DFT results

1. H⁺ attached to O at the 180° (100) DW in polar o-phase HfO$_2$ (Pca2_1), with the tetragonal pattern reversed and the polar layers in register, charge +1, defect at (0.25, 0.75, 0.25) of the non-polar parent's cell, 3-fold O site, one defect per 51 Å² of wall, wall moving with oxygen crossing the cation plane: r2SCAN+rVV10 (remark: not checked against measurements) pristine-wall migration barrier for the same area of wall 0.097 eV
2. N-for-O substitution at the (100)-plane 180° ferroelectric domain wall in o-phase (Pca2_1) ZrO$_2$, with the tetragonal pattern reversed and the polar layers in register, charge -1, defect at (0.25, 0.75, 0.25) of the non-polar parent's cell, 3-fold O site, one defect per 51 Å² of wall, wall moving with oxygen crossing the cation plane: r2SCAN+rVV10 (remark: not checked against measurements) pristine-wall migration barrier for the same area of wall 0.077 eV
3. K substituting for Pb at the 180° domain wall on (100) in tetragonal PbTiO$_3$, under SrTiO$_3$ epitaxial constraint on a and b, charge state -1, defect at (0, 0, 0) in paraelectric-cell coordinates, wall area per defect 65 Å², wall advancing as a flat plane: HSE06 on r2SCAN+rVV10 geometries (remark: not checked against measurements; may not be converged with the cell's length) pristine-wall migration barrier for the same area of wall 0.402 eV
4. F-for-O substitution at the (100)-plane 180° ferroelectric domain wall in o-phase (Pca2_1) HfO$_2$, with the tetragonal pattern reversed and the polar layers in register, charge +1, defect at (0.25, 0.75, 0.25) of the non-polar parent's cell, 3-fold O site, one defect per 51 Å² of wall, wall moving with oxygen crossing the cation plane: r2SCAN on r2SCAN+rVV10 geometries (remark: not checked against measurements) pristine-wall migration barrier for the same area of wall 0.090 eV
5. AlN (wurtzite, V_Al + O_N pair at the 180° DW, wall plane (11$\bar{2}$0)), armchair inversion domain boundary, charge state -2, defect pair at (0.333, 0.667, 0) and (0.333, 0.667, -0.5) in the nonpolar parent cell, wall area 107 Å² per pair, wall kept planar during motion: LDA on r2SCAN+rVV10 geometries (remark: not checked against measurements) pristine-wall migration barrier for the same area of wall 1.946 eV
6. N-for-O substitution at the (100)-plane 180° ferroelectric domain wall in o-phase (Pca2_1) HfO$_2$, wall without tetragonal-mode reversal or polar-layer shift, moving with O kept inside its metal tetrahedron, one q = -1 defect per 51 Å² of wall, located at (0.25, 0.75, 0.25) in the non-polar parent cell, 3-fold O site: PBEsol on r2SCAN+rVV10 geometries (remark: not checked against measurements; depends on the cell's width) pristine-wall migration barrier for the same area of wall 0.321 eV
7. substitutional Sc on the Al site with a paired N vacancy at the 180° domain boundary on the (21$\bar{3}$0) plane in wurtzite AlN, stepped IDB* (a kink each 2½ cells), propagating through movement of those kinks, net defect charge +1, defect coordinates (0.333, 0.667, 0) and (0.333, 0.667, -0.5) referred to the cell of the nonpolar parent phase, one defect in each 82 Å² of wall: r2SCAN+rVV10 (remark: not checked against measurements) pristine-wall migration barrier for the same area of wall 1.025 eV
8. V_N at a (21$\bar{3}$0) 180° domain wall in wurtzite AlN, kinked IDB*, kink spacing 2½ cells, migrating by kink motion, charge state +1, one defect per 82 Å² of wall: LDA on r2SCAN+rVV10 geometries (remark: not checked against measurements) pristine-wall migration barrier for the same area of wall 0.976 eV
9. O vacancy at the 180° domain wall on (100) in polar orthorhombic (Pca2₁) HfO$_2$, wall without tetragonal-mode reversal or polar-layer shift, moving with O kept inside its metal tetrahedron, one q = 0 defect per 51 Å² of wall, located at (0.25, 0.25, 0.25) in the non-polar parent cell, 4-fold O site: HSE06 on r2SCAN+rVV10 geometries (remark: not checked against measurements; depends on the cell's width) pristine-wall migration barrier for the same area of wall 0.337 eV
10. Y-for-Hf substitution at the (100)-plane 180° ferroelectric domain wall in o-phase (Pca2_1) Hf$_{0.5}$Zr$_{0.5}$O$_2$, tetragonal pattern preserved, polar layers aligned, layered cation ordering alternating along c, charge state -1, defect at (0, 0, 0) in the nonpolar parent cell, one defect per 51 Å² of wall area, wall motion with O remaining inside its cation tetrahedron: r2SCAN on r2SCAN+rVV10 geometries (remark: not checked against measurements; depends on the cell's width) pristine-wall migration barrier for the same area of wall 0.292 eV
11. H-for-O substitution at the (010)-plane 180° ferroelectric domain wall in o-phase (Pca2_1) Hf$_{0.5}$Zr$_{0.5}$O$_2$, X$_2$^- mode changes sign across the DW, polar layers unshifted (locally Pbca), [001] layered cation ordering, q = +1, O_4c site at (0.25, 0.25, 0.25) in the nonpolar reference cell, 1 defect/53 Å² of DW, DW motion by O shifts across the cation plane: HSE06 on r2SCAN+rVV10 geometries (remark: not checked against measurements) pristine-wall migration barrier for the same area of wall 0.849 eV
12. Mg in place of Al at the 180° domain wall on (11-20) in wurtzite AlN, the armchair inversion boundary, charge -1, one defect per 107 Å² of wall, wall moving held flat: r2SCAN on r2SCAN+rVV10 geometries (remark: not checked against measurements) pristine-wall migration barrier for the same area of wall 2.048 eV
13. Sn in place of Nb at the 180° domain wall on (11-20) in R3c LiNbO3, the Y wall, charge -1, defect at (0.5, 0.5, 0.5) of the non-polar parent's rhombohedral cell, one defect per 82 Å² of wall: HSE06 on r2SCAN+rVV10 geometries (remark: not checked against measurements) pristine-wall migration barrier for the same area of wall 0.219 eV
14. Sr_Hf–V_O pair at the 180° domain wall lying in the (010) plane of the polar o-phase (Pca2₁) of HfO$_2$, tetragonal mode preserved across the wall, polar layers in registry, charge state 0, defect pair at (0, 0, 0) and (0.25, -0.25, -0.25) in the nonpolar parent cell, 3-fold coordinated O site, one pair per 53 Å² of wall, wall motion with O remaining inside its cation tetrahedron: r2SCAN on r2SCAN+rVV10 geometries (remark: not checked against measurements) pristine-wall migration barrier for the same area of wall 0.282 eV
15. H in place of N at the 180° domain wall on (10-10) in wurtzite AlN, the zigzag inversion boundary IDB*, charge +2, one defect per 93 Å² of wall, wall moving held flat: LDA on r2SCAN+rVV10 geometries (remark: not checked against measurements) pristine-wall migration barrier for the same area of wall 2.976 eV
16. La-for-Hf substitution at the (010)-plane 180° ferroelectric domain wall in o-phase (Pca2_1) HfO$_2$, with the tetragonal pattern reversed and the polar layers in register, which is locally Pbca, charge -1, defect at (0, 0, 0) of the non-polar parent's cell, one defect per 53 Å² of wall, wall moving with oxygen staying in its cation tetrahedron: PBEsol on r2SCAN+rVV10 geometries (remark: not checked against measurements) pristine-wall migration barrier for the same area of wall 1.937 eV